Formula, Symmetry, System, Functional, Remark, Result
tetragonal MnFeSn₄ intermetallic, I422, "(100) face, 9.7 Å film", DFT (r2SCAN), -, density of states within about 0.2 eV of the Fermi level 0.684 states/eV per atom; spin polarisation near the Fermi level -33.65 %; largest spin moment on one atom 3.611 μB
monoclinic zirconium titanium carbide Zr₂Ti₂C₃, C2/m, "(010) face, 4.8 Å film", DFT (r2SCAN), -, density of states within about 0.2 eV of the Fermi level 0.567 states/eV per atom
monoclinic platinum tin vanadium selenide PtSnV₂Se₈, C2/m, "two-dimensional (2D) nanosheet, 2 layers", r2SCAN+D3(BJ), "doubtful: the cells may differ in a second way, such as a distortion that only some of them made, so their differences needn't come from the stated change", density of states within about 0.2 eV of the Fermi level 0.388 states/eV per atom; spin polarisation near the Fermi level 83.80 %; largest spin moment on one atom 1.355 μB
rhombohedral titanium vanadium carbide TiV₂C₂, R3̄m, "(112̄0) face, 5.9 Å film", hybrid DFT (HSE06), -, density of states within about 0.2 eV of the Fermi level 0.320 states/eV per atom
rhombohedral zirconium zinc nitride Zr₂ZnN, R3̄m, "(112̄0) face, 6.5 Å film", vdW-DF-cx, -, density of states within about 0.2 eV of the Fermi level 0.722 states/eV per atom
hexagonal Mg₂RuGa intermetallic, P6₃/mmc, -, r2SCAN+SOC, -, density of states within about 0.2 eV of the Fermi level 0.504 states/eV per atom
tetragonal ErV₂Ga₄ intermetallic, I4/mmm, -, DFT (r2SCAN), -, density of states within about 0.2 eV of the Fermi level 0.762 states/eV per atom; spin polarisation near the Fermi level -42.72 %; largest spin moment on one atom 2.884 μB
tetragonal Y₅Ru₄Ni intermetallic, P4/mmm, "(110) face, 7.1 Å film", DFT-PBEsol, -, density of states within about 0.2 eV of the Fermi level 1.168 states/eV per atom
Ca2LaAg2Ge2, -, "(11-20) film, about 11 Å thick (on the ordered crystal's own axes), with Au for the outermost Ag", mBEEF, -, density of states within about 0.2 eV of the Fermi level 0.456 states/eV per atom
tetragonal Rh₄Co intermetallic, I4/m, -, HISS, -, density of states within about 0.2 eV of the Fermi level 0.585 states/eV per atom; spin polarisation near the Fermi level -10.30 %; largest spin moment on one atom 2.536 μB
Sc4Au3In, R-3m, "(11-20) surface, 4.8 Å film", hybrid DFT (HSE06), -, density of states within about 0.2 eV of the Fermi level 0.759 states/eV per atom
monoclinic Nb₃WMo₂ intermetallic, Cm, -, hybrid DFT (HSE06), -, density of states within about 0.2 eV of the Fermi level 0.525 states/eV per atom